Compound; System; Method; Remark; Summed infrared intensity of their stretches (before the step, field normal to the surface) [km/mol]
Ge(001)-(2×1) surface covered with adsorbed hydrogen; "those unreacted Ge-H bonds that were held in place (14 per cell) around the step H* + H* → H2(g) (with both atoms from the first of two neighbouring top atoms that aren't dimerised (GeH-H and GeH-H); each site atom also has an outer H), 2.6 nm² surface cell"; finite-field PBEsol; "not checked against measurements; each bond is taken as a local mode"; 336